Calculated properties

Q: What does r²SCAN+rVV10 give for a Si atom (bonded to 3 Cl and Si, and to N of the surface; one of 2 alike) of intact adsorbed Si2Cl6 on bare β-Si3N4 (0001) surface (adsorbate coverage of 0.67 per nm²) (remark: the surface is metastable, as it has a lower form; partly dissociated, with a bond stretched by over 18%; at best metastable, as a reacted form is lower)?
A: The shortest bond length Si-Cl is 2.06 Å, the longest bond length Si-Cl is 2.48 Å, the bond length Si-Si is 2.42 Å, the bond length Si-N (to the surface) is 1.75 Å and the height above the adsorbate-free surface's top heavy atom is 1.3 Å.